Task: estimate the r2SCAN+rVV10 result for TlNdSiS4 (space group P21/m).
Answer: barycentre of the filled part of the S 3p band referenced to the valence band edge Ev -1.90 eV

Q: What does r2SCAN meta-GGA give for LaAcNi2Sb2 (space group No. 164)?
A: The plasma energy ħω_p is 2.26 eV, the RMS Fermi velocity is 3.95 ×10⁵ m/s, the resistivity–mean free path product (ρλ) is 40.0 ×10⁻¹⁶ Ω m², the min. plasma freq. is 1.27 eV, the largest principal value of ωp is 2.62 eV and the resistivity × MFP along the best axis is 31.1 ×10⁻¹⁶ Ω m².